Sc2TeSe2 (space group Fddd)
functional: r2SCAN+rVV10
volume: 26 A^3/atom

ScHfZr4Ge4 (space group P4/m)
functional: r2SCAN meta-GGA
highest magnetic moment on any atom: 0.18 μB
Js: 0.05 T
Fermi-level spin polarization magnitude: 12 %

BaSrTi2O6 (space group P4mm)
functional: r2SCANh
E_f: -3.5 eV atom⁻¹

ScZr4N5 (space group I4/m)
functional: phonons alone in PBEsol, at 300 K
electron λ_mfp(300 K): 7.2 nm

RbMgBO3 (space group P213)
functional: G0W0@r2SCAN, with spin-orbit coupling where it matters, at 300 K
G0W0 hole density-of-states effective mass: 17.87 m₀

SnTe3 (space group P21/m), (101) surface
functional: r2SCAN+rVV10
specific surface energy: 0.3 J m⁻²

In2F3 (space group C2/m)
functional: HSE06 with spin-orbit coupling where it matters, over all directions
CBM effective mass: 0.56 m₀

PmMgIn2 (space group P4/mmm)
functional: r2SCAN+rVV10
remark: 4f moments left out
net spin moment: 0.0 Bohr magnetons per atom

half-Heusler TiNiSn
functional: r2SCAN+rVV10
crystal density: 7.33 g/cm3
E_hull (compound itself excluded from the hull): -139 meV/atom
atomization energy per atom: 5.00 eV atom⁻¹
experimental value: density = 7.14 g/cm³ (AgAsMg type, powder, X-ray density)

BeAl2S4 (space group I-42m)
functional: r2SCAN meta-GGA
net spin moment: 0.0 Bohr magnetons per atom

MoCu4Si3 (space group P4/mmm)
functional: r2SCAN meta-GGA
volume: 13 A^3/atom

GaSiO3 (space group P-31m)
functional: HSE06 hybrid DFT
net spin moment: 0.0 Bohr magnetons per atom

NaNbS2 (space group P63/mmc)
functional: HSE06 hybrid DFT
calculated VBM–CBM gap: 1.1 eV

MnRu3 (space group P63/mmc), (20-21) surface
functional: r2SCAN meta-GGA
specific surface energy: 2.7 J m⁻²

TlEr3Te2 (space group C2/m)
functional: HSE06 hybrid DFT
remark: 4f levels left out
calculated VBM–CBM gap: 0.0 eV

NaLaTiO4 (space group P4/nmm)
functional: r2SCAN meta-GGA
volume: 13 A^3/atom